First-principles data

Crystal; System; Method; Remark; Result
face-centered cubic cobalt; Cu at a substitutional site (Cu_Co); RPBE; this method missed its lab check; "relaxation volume 1.0 Å^3; slope of the defect formation energy versus biaxial strain in the (111) plane (tensile positive) -18 meV/%; formation energy change per unit tensile strain under [100] uniaxial stress -3 meV/%"
borophosphosilicate glass with three B and two P to 14 Si (modelled as Si28B6P4O75); one CO2 molecule, at one cell's bottleneck, in a ring of 8 Si, 1 B, 2 P and 11 O atoms, centred 1.85 Å from the nearest atom of the undisturbed glass, closest contact C to O 2.52 Å; transition-state theory on r²SCAN+rVV10; "not checked against measurements; the glass is a bond-switching model; may hold only below about 10^4 Pa; uncertain by an order of magnitude or more; a real film may be far more permeable"; log10 permeability coefficient (mol m⁻¹ s⁻¹ Pa⁻¹) for that cell at 25 °C, dilute gas -21.7
gas-phase dissociative electron attachment e⁻ + InMe3(thf) → InMe2(thf) + CH3⁻; thf: tetrahydrofuran; ωB97M-V//ωB97X-D3(BJ); not checked against measurements; E_th (thermochemical, 0 K) 2.81 eV
InGaZnO4 (amorphous); "O vacancy (charge +1; the missing O was bonded to 1 In, 1 Ga and 2 Zn; nearest metals Ga at 1.9 Å, Zn at 2.2 Å, Zn at 2.3 Å, In at 2.4 Å and Zn at 3.3 Å)"; LAK on r²SCAN geometries; "not checked against measurements; a learned potential made the glass; it may ionize in a larger cell; this form is never the stable one in HSE06"; "overall ESR hyperfine broadening from In, Ga and H nuclei (standard deviation σ) 71.7 mT; overall ESR hyperfine broadening from In, Ga and H nuclei (standard deviation σ, single dominant nucleus excluded) 22.8 mT; spin-density participation ratio normalised to a cell of about 170 atoms 0.046"